Be on Si's site next to P on C's site in 4H-SiC (space group P63mc) (in its lowest form at each charge) was studied in HSEsol (remark: not checked against measurements), where its relaxation volume ΔV_rel of the 0 charge state equals 7.6 Å^3, its slope of the defect formation energy versus biaxial strain in the (001) plane (tensile positive) for charge state 0 equals -162 meV/%, its strain derivative of the defect formation energy for uniaxial stress along [100] (tensile strain positive), charge state 0, minimum over defect orientations equals -118 meV/% and its strain derivative of the defect formation energy for uniaxial stress along [100] (tensile strain positive), charge state 0, maximum over defect orientations equals -37 meV/%.